First-principles data

Formula	Space group	Theory	Result
LiLaS₂	R3̄m	r2SCAN+rVV10	D_calc 3.81 g cm⁻³; energy relative to competing phases 68 meV/atom; cohesive energy 5.09 eV atom⁻¹
HfFe₆P₄	P6̄m2	r²SCAN	D_calc 8.15 g cm⁻³; energy relative to competing phases 40 meV/atom; cohesive energy 4.86 eV atom⁻¹; total DOS at the Fermi energy 0.18 per eV per atom
rubidium aluminum molybdate	P3̄	r²SCAN	D_calc 3.62 g cm⁻³; energy relative to competing phases -20 meV/atom; cohesive energy 5.64 eV atom⁻¹
9R-cesium nickel fluoride	-	r2SCAN+U	D_calc 5.09 g cm⁻³
SbPO₂F₄	C2	r2SCAN+D4	D_calc 3.61 g cm⁻³; energy relative to competing phases -13 meV/atom
Sc₆Be₁₆Ge₇	P6̄	r²SCAN	D_calc 4.02 g cm⁻³; energy relative to competing phases 62 meV/atom; cohesive energy 4.23 eV atom⁻¹; total DOS at the Fermi energy 0.31 per eV per atom
Li₆NI₂Br	I4/m	r²SCAN	D_calc 3.27 g cm⁻³; energy relative to competing phases 10 meV/atom; cohesive energy 2.90 eV atom⁻¹
CsAgCl3	I4/mmm	r2SCAN+rVV10	D_calc 4.29 g cm⁻³; energy relative to competing phases -40 meV/atom; cohesive energy 2.99 eV atom⁻¹; total DOS at the Fermi energy 0.18 per eV per atom
GdIBr	P3̄m1	r2SCAN+rVV10	D_calc 6.09 g cm⁻³; cohesive energy 4.15 eV atom⁻¹
Ruddlesden–Popper bilayer strontium ruthenate	I4/mmm	r²SCAN	D_calc 6.08 g cm⁻³; energy relative to competing phases 6 meV/atom; cohesive energy 5.38 eV atom⁻¹; total DOS at the Fermi energy 0.18 per eV per atom
germylrubidium	P2₁/m	r2SCAN+rVV10	D_calc 2.95 g cm⁻³; energy relative to competing phases -45 meV/atom; cohesive energy 2.58 eV atom⁻¹
RaMg₂FeH₈	P3̄m1	r²SCAN	D_calc 4.38 g cm⁻³; energy relative to competing phases -25 meV/atom; cohesive energy 2.76 eV atom⁻¹